Calculated properties

According to r2SCAN+U, a neutral In vacancy in hexagonal indium manganite (P6$_3$cm) (Wyckoff position 4b at (1/3, 2/3, 0.26), in the In-rich limit) has an energy of formation of 7.47 eV.
At the HSE06 level, the (110) surface of Be3N2 (Ia-3) (ending in Be2N over Be2N2, from the bulk band edges) shows an ionisation energy of 5.86 eV.
According to r2SCAN+rVV10, an Ag$_2$TeS$_3$(110) slab (Cmc2$_1$) (terminated by 2 S over Ag, from the bulk band edges) has an ionisation energy of 5.49 eV.
According to r2SCAN with HSE06 band edges, N on O's site in Ba4Nb2TeO12 (R3m) (site 9b at 0.17 0.83 0.33) has a (+3/+2) thermodynamic transition level above the valence band edge of 0.28 eV, a (+3/+2) thermodynamic transition level below the conduction band edge of 4.15 eV, a (+2/+1) thermodynamic transition level above the valence band edge of 1.05 eV, a (+2/+1) thermodynamic transition level below the conduction band edge of 3.38 eV, a (+1/0) thermodynamic transition level above the valence band edge of 1.30 eV and a (+1/0) thermodynamic transition level below the conduction band edge of 3.13 eV.
According to RPA+ on HSE06's orbitals, As diffusing interstitially in zinc-blende boron nitride (q=-1) (remark: this method missed its lab check) has an energy barrier for migration in three dimensions of 6.87 eV.
According to r2SCAN+rVV10, LaHBrF (R$\bar{3}$m) has an out-of-plane distance between a layer's outermost nuclei of 7.64 angstrom, a relaxation strain of the exfoliated layer of 0.0 %, a basal spacing of the crystal of 10.74 angstrom and a shortest distance between atoms in adjacent layers of 3.89 angstrom.
At the r2SCAN level, the (01-12) surface of Sc5Ti3N8 (R-3m) (ending in Sc3TiN4 over Sc2Ti2N4) shows a WF of 2.32 eV.
According to HSE06, a Sr-on-Ag substitution in silver aluminate (P6$_3$/mmc) (remark: further charges may be stable) has a (+1/0) thermodynamic transition level above the valence band edge of 2.77 eV and a (+1/0) thermodynamic transition level below the conduction band edge of 0.07 eV.
At the r2SCAN level, a Nb$_2$Ca$_4$O$_9$(10$\bar{1}$) slab (P2$_1$/c) (terminated by O over CaO$_2$) shows a Δz of surface O (positive away from the slab center) of 0.41 angstrom.
According to r2SCAN with HSE06 band edges, Sc$_2$Se$_3$O$_{10}$ (P2$_1$/c) has a p-type doping limit above the VBM of 0.92 eV.
At the r2SCAN level, an Al$_2$La$_4$O$_9$(011) slab (P2$_1$/c) (terminated by O over O and 2 Al) shows an energy of occupied surface states above the valence band maximum of 0.79 eV, a depth of empty surface states below the conduction band minimum of 0.69 eV and an azimuthally averaged tensile surface stress of 0.8 N/m.
At the r2SCAN+rVV10 level, a Cs$_2$Hg$_3$I$_8$·H$_2$O(010) slab (Cm) (terminated by HgI over I) shows an azimuthally averaged tensile surface stress of 0.0 N/m.